Calculated properties

Calculations on MoOCl4 adsorbed on a full inhibitor layer of aniline (bound by aniline → C6H6N* + ½ H2; 2.7 per nm²), less one molecule per cell, on clean tungsten (110) surface (supercell area of 1.48 nm²) with transition-state theory on r2SCAN+rVV10 (remark: not checked against measurements; with estimated vibrations) yield an Arrhenius parameter Ea of molecular desorption at 400 °C of 6.15 eV, a base-10 logarithm of the Arrhenius A factor for non-dissociative desorption in s⁻¹ at 400 °C of 18.0, a log10 of the rate constant for non-dissociative desorption in s⁻¹ at 250 °C of -41.4, a log10 of the rate constant for non-dissociative desorption in s⁻¹ at 400 °C of -28.1 and a log10 of the rate constant for non-dissociative desorption in s⁻¹ at 550 °C of -19.7.
With transition-state theory on r2SCAN+rVV10, we obtain for dicarbonyl(cyclopentadienyl)(ethyl)ruthenium adsorbed on a full inhibitor layer of aniline (bound by aniline → C6H6N* + ½ H2; 4.5 per nm²), less one molecule per cell, on bare TiN(100) slab (supercell area of 1.78 nm²) (remark: not checked against measurements; with estimated vibrations) an Arrhenius parameter Ea of molecular desorption at 250 °C of 0.91 eV, a base-10 logarithm of the Arrhenius A factor for non-dissociative desorption in s⁻¹ at 250 °C of 19.0, a log10 of the rate constant for non-dissociative desorption in s⁻¹ at 150 °C of 8.1, a log10 of the rate constant for non-dissociative desorption in s⁻¹ at 250 °C of 10.2 and a log10 of the rate constant for non-dissociative desorption in s⁻¹ at 350 °C of 11.6.
With transition-state theory on r2SCAN+rVV10, we obtain for Hf(NO3)4 adsorbed on native cobalt oxide, modelled as wurtzite CoO(0001) with 5.7 bridging OH/nm² (supercell area of 1.40 nm²) (remark: not checked against measurements; includes a rearrangement of the surface; the adsorbed molecule has a nearly broken bond) an Arrhenius parameter Ea of molecular desorption at 250 °C of 2.78 eV, a base-10 logarithm of the Arrhenius A factor for non-dissociative desorption in s⁻¹ at 250 °C of 18.3, a log10 of the rate constant for non-dissociative desorption in s⁻¹ at 150 °C of -14.9, a log10 of the rate constant for non-dissociative desorption in s⁻¹ at 250 °C of -8.5, a log10 of the rate constant for non-dissociative desorption in s⁻¹ at 350 °C of -4.2 and a log10 of the rate constant for non-dissociative desorption in s⁻¹ at 450 °C of -1.1.
With transition-state theory on optB88-vdW//r2SCAN+rVV10, we obtain for triisobutylaluminium adsorbed on a full inhibitor layer of aniline (bound by aniline → C6H6N* + ½ H2; 1.9 per nm²), less one molecule per cell, on clean ruthenium (0001) surface (supercell area of 1.57 nm²) (remark: not checked against measurements; with estimated vibrations) an Arrhenius parameter Ea of molecular desorption at 250 °C of 2.19 eV, a log10 of the rate constant for non-dissociative desorption in s⁻¹ at 150 °C of -6.6, a log10 of the rate constant for non-dissociative desorption in s⁻¹ at 250 °C of -1.6 and a log10 of the rate constant for non-dissociative desorption in s⁻¹ at 350 °C of 1.8.
Calculations on tris(methylcyclopentadienyl)yttrium adsorbed on a full inhibitor layer of aniline (bound by aniline + OH* → C6H6N* + H2O; 4.2 per nm²) on amorphous HfO2 with 6.7 OH per nm² (1.19 nm² cell) with transition-state theory on HSE06-D3(BJ)//r2SCAN+rVV10 (remark: not checked against measurements; one patch of a glass that a learned potential made; with estimated vibrations) yield an Arrhenius parameter Ea of molecular desorption at 250 °C of 0.80 eV, a log10 of the rate constant for non-dissociative desorption in s⁻¹ at 150 °C of 8.7, a log10 of the rate constant for non-dissociative desorption in s⁻¹ at 250 °C of 10.5 and a log10 of the rate constant for non-dissociative desorption in s⁻¹ at 350 °C of 11.7.
With transition-state theory on r2SCAN+rVV10, we obtain for Si2H6 adsorbed on clean p(2×2)-reconstructed Ge(100) surface with asymmetric dimers (supercell area of 1.28 nm²) an Arrhenius parameter Ea of molecular desorption at 250 °C of 0.47 eV, a base-10 logarithm of the Arrhenius A factor for non-dissociative desorption in s⁻¹ at 250 °C of 15.5, a log10 of the rate constant for non-dissociative desorption in s⁻¹ at 150 °C of 10.0, a log10 of the rate constant for non-dissociative desorption in s⁻¹ at 250 °C of 11.1, a log10 of the rate constant for non-dissociative desorption in s⁻¹ at 350 °C of 11.8 and a log10 of the rate constant for non-dissociative desorption in s⁻¹ at 450 °C of 12.2.
With transition-state theory on optB88-vdW//r2SCAN+rVV10, we obtain for bis(cyclopentadienyl)ruthenium adsorbed on Si(100)-2×1 fully covered by H–Si–Si–OH dimers with the same orientation along the row (supercell area of 1.18 nm²) (remark: not checked against measurements) an Arrhenius parameter Ea of molecular desorption at 250 °C of 0.82 eV, a log10 of the rate constant for non-dissociative desorption in s⁻¹ at 150 °C of 6.8, a log10 of the rate constant for non-dissociative desorption in s⁻¹ at 250 °C of 8.7, a log10 of the rate constant for non-dissociative desorption in s⁻¹ at 350 °C of 9.9 and a log10 of the rate constant for non-dissociative desorption in s⁻¹ at 450 °C of 10.8.
Calculations on H2O adsorbed on a full inhibitor layer of acetic acid (bound by AcOH → C2H3O2* + ½ H2; 6.8 per nm²) on clean cobalt (0001) surface (supercell area of 1.47 nm²) with transition-state theory on optB88-vdW//r2SCAN+rVV10 (remark: r2SCAN+rVV10 missed its lab check on layers' densities and losses) yield an Arrhenius parameter Ea of molecular desorption at 250 °C of 0.48 eV, a log10 of the rate constant for non-dissociative desorption in s⁻¹ at 150 °C of 10.7, a log10 of the rate constant for non-dissociative desorption in s⁻¹ at 250 °C of 11.8, a log10 of the rate constant for non-dissociative desorption in s⁻¹ at 350 °C of 12.6 and a log10 of the rate constant for non-dissociative desorption in s⁻¹ at 450 °C of 13.1.
Calculations on bis(ethylcyclopentadienyl)ruthenium adsorbed on a full inhibitor layer of aniline (bound by aniline → C6H6N* + H*; 1.4 per nm²) on dried amorphous SiO₂ with 1.4 × 10¹⁴ free OH/cm² and strained, exposed surface Si (supercell area of 1.45 nm²) with transition-state theory on rev-vdW-DF2//r2SCAN+rVV10 (remark: not checked against measurements; one patch of a glass that a learned potential made; the slab has a lower form; with estimated vibrations) yield an Arrhenius parameter Ea of molecular desorption at 250 °C of 0.74 eV, a log10 of the rate constant for non-dissociative desorption in s⁻¹ at 150 °C of 9.4, a log10 of the rate constant for non-dissociative desorption in s⁻¹ at 250 °C of 11.1 and a log10 of the rate constant for non-dissociative desorption in s⁻¹ at 350 °C of 12.2.
Calculations on TiCl4 adsorbed on a full inhibitor layer of (dimethylamino)trimethylsilane (bound by SiMe3(NMe2) + H* → SiC3H9* + C2H7N; 3.4 per nm²) on amorphous TiO2 with 4.1 OH per nm² (1.46 nm² cell) with transition-state theory on ωB97M-V//r2SCAN+rVV10 (remark: not checked against measurements; one patch of a glass that a learned potential made; with estimated vibrations) yield an Arrhenius parameter Ea of molecular desorption at 250 °C of 1.25 eV, a log10 of the rate constant for non-dissociative desorption in s⁻¹ at 150 °C of 3.4, a log10 of the rate constant for non-dissociative desorption in s⁻¹ at 250 °C of 6.3 and a log10 of the rate constant for non-dissociative desorption in s⁻¹ at 350 °C of 8.2.
With transition-state theory on rev-vdW-DF2//r2SCAN+rVV10, we obtain for tricarbonyl(trimethylenemethane)ruthenium adsorbed on bare TiC(100) slab (supercell area of 1.21 nm²) (remark: not checked against measurements; a lower, reacted state exists) an Arrhenius parameter Ea of molecular desorption at 250 °C of 1.38 eV, a log10 of the rate constant for non-dissociative desorption in s⁻¹ at 150 °C of 3.8, a log10 of the rate constant for non-dissociative desorption in s⁻¹ at 250 °C of 7.0, a log10 of the rate constant for non-dissociative desorption in s⁻¹ at 350 °C of 9.1 and a log10 of the rate constant for non-dissociative desorption in s⁻¹ at 450 °C of 10.6.
With transition-state theory on rev-vdW-DF2//r2SCAN+rVV10, we obtain for tris(tert-butoxy)(hydroxy)silane adsorbed on a full inhibitor layer of (dimethylamino)trimethylsilane (bound by SiMe3(NMe2) → SiC5H14N* + ½ H2; 2.0 per nm²), less one molecule per cell, on bare Mo(110) (1.54 nm² cell) (remark: not checked against measurements; with estimated vibrations) an Arrhenius parameter Ea of molecular desorption at 250 °C of 1.11 eV, a log10 of the rate constant for non-dissociative desorption in s⁻¹ at 150 °C of 7.3, a log10 of the rate constant for non-dissociative desorption in s⁻¹ at 250 °C of 9.9 and a log10 of the rate constant for non-dissociative desorption in s⁻¹ at 350 °C of 11.6.